Ti [P6_3/mmc], Cl–vacancy complex, Cl adjacent to 5 Ti / r²SCAN / lowest of the three local vibrational mode energies of Cl (host atoms fixed): 22 meV / second-lowest of the three local vibrational mode energies of Cl (host atoms fixed): 36 meV / highest Cl vibrational frequency ħω in the rigid-lattice approximation: 40 meV
Ti2AlC [P6_3/mmc], interstitial chlorine diffusion, transition state (highest barrier) for (001) in-plane diffusion, Cl surrounded by 3 Al, 3 Ti, 1 C, host Al off its lattice positions / r²SCAN / lowest of the three local vibrational mode energies of Cl (host atoms fixed): 22 meV / second-lowest of the three local vibrational mode energies of Cl (host atoms fixed): 23 meV / highest Cl vibrational frequency ħω in the rigid-lattice approximation: 28 meV
Ti2CN [I4_1/amd], one Cl atom captured by the N monovacancy, Cl environment Ti_6C_8N_4 / r²SCAN / lowest of the three local vibrational mode energies of Cl (host atoms fixed): 43 meV / second-lowest of the three local vibrational mode energies of Cl (host atoms fixed): 43 meV / highest Cl vibrational frequency ħω in the rigid-lattice approximation: 45 meV
TiAlN2 [I41/amd], Cl migration by the interstitial mechanism, at rest Cl takes a site of N and pushes that atom out, at the highest saddle for diffusion within the (001) plane, Cl next to 2 Al and 4 N and 3 Ti, host N displaced off the lattice sites / r²SCAN / vibrational quantum of Cl for the lower of two modes orthogonal to the reaction coordinate (rigid host): 56 meV / ħω of Cl (stiffer of two modes perpendicular to the path, fixed host): 57 meV
NbB2 [P6/mmm], interstitial Cl, another low site, Cl next to 2 B, 1.11 Å from the nearest ideal B site / r²SCAN (remark: the real crystal is probably full of vacancies, unlike this ideal one) / lowest of the three local vibrational mode energies of Cl (host atoms fixed): 54 meV / second-lowest of the three local vibrational mode energies of Cl (host atoms fixed): 58 meV / highest Cl vibrational frequency ħω in the rigid-lattice approximation: 69 meV
IrSi [Pnma], interstitial chlorine diffusion, highest saddle point for 1D diffusion parallel to [010], Cl adjacent to 3 Si and 2 Ir, host Si moved off lattice positions / r²SCAN / vibrational quantum of Cl for the lower of two modes orthogonal to the reaction coordinate (rigid host): 31 meV / ħω of Cl (stiffer of two modes perpendicular to the path, fixed host): 37 meV